First-principles data

## interstitial hydrogen close to the interface between pseudomorphic In0.5Ga0.5P and GaAs(001), 0.4 Å into the GaAs from interface 1, bonded to 1 P at charge +1, bonded to 1 Ga at charge -1, Fermi level at the VBM of GaAs, against H2 molecules
HISS results
remark: one site in one model; its depth differs with its charge; not checked against measurements
defect formation energy in charge state -1: 2.57 eV

## SiI2CH3 adsorbed on Si/Ti-terminated C54-TiSi2(131) (axes a < b < c)
r2SCAN+rVV10//rev-vdW-DF2 results
remark: the same calculation in rev-vdW-DF2 missed its lab check; some starts fell apart, so it may be short-lived
formation energy relative to CH4(g), SiH4(g), HI(g) and H2(g): -3.77 eV

## SiOC(CH3)(CHC(CH3)(O)) on Rh(100)
rev-vdW-DF2 results
remark: this method missed its lab check
formation energy relative to CH4(g), H2O(g), SiH4(g) and H2(g): 1.64 eV

## Zr(CH3CH(CH2)CH3)CpCl2 adsorbed on Al-terminated D023-ZrAl3(110)
rev-vdW-DF2 results
remark: this method missed its lab check
E_form using solid Zr and CH4, HCl and H2 gases as references: 2.89 eV

## an O vacancy near the interface of amorphous La2O3 on amorphous SiO2, 4.9 Å into the amorphous La2O3 from interface 1, at a site bonded to 4 La, Fermi level at the VBM of amorphous La2O3, against O2 molecules
HISS results
remark: one site in one model; includes a wider rearrangement of the stack; not converged with the cell's size; a lower structure may be missing; not checked against measurements
defect formation energy in charge state +2: -2.94 eV

## Al(EtCp)I adsorbed on Al-terminated Ni2Al3(10-11)
r2SCAN+rVV10//rev-vdW-DF2 results
remark: the same calculation in rev-vdW-DF2 missed its lab check; some starts fell apart, so it may be short-lived
E_form using solid Al and CH4, HI and H2 gases as references: 4.87 eV

## interstitial O atom in the vicinity of the a-HfO2/a-InGaZnO4 interface, 0.8 Å into the amorphous HfO2 from interface 2, bonded to 1 Hf + 1 In + 1 O at charge 0, bonded to 3 Hf + 1 In at charge -2, Fermi level at the VBM of amorphous InGaZnO4, against O2 molecules
HISS results
remark: one site in one model; not checked against measurements
defect formation energy in charge state 0: 0.64 eV
defect formation energy in charge state -1: 3.67 eV

## Ni(CH2CHCH2)Cp adsorbed on Al/Ni-terminated NiAl(110) precovered with 2.1 CH3CH(CH2)CH3 per nm², 0.94 nm² cell
RPBE//rev-vdW-DF2 results
remark: the same calculation in rev-vdW-DF2 missed its lab check on clean surfaces
formation energy against Ni(CH2CHCH2)Cp(g): 0.66 eV
shift in adsorption energy vs. the clean surface (positive if weaker): 0.48 eV